First-principles data

With r2SCAN, we obtain for Zr₆IrAs₂ (P6̄2m) an As 4p electron count per atom (filled states) of 3.8 and a DOS-weighted average of E − EF over occupied As 4p states of -3.80 eV.
Calculations on SrCaZnSbP (Cmc2₁) with r2SCAN+rVV10 yield a Zn 3d electron count per atom (filled states) of 10, a mean energy of the filled zinc 3d states measured from the valence band edge of -7.61 eV, a Sb 5s electron count per atom (filled states) of 1.8, a mean energy of the filled antimony 5s states measured from the valence band edge of -9.30 eV, a Sb 5p electron count per atom (filled states) of 4.8 and a mean energy of the filled antimony 5p states measured from the valence band edge of -2.23 eV.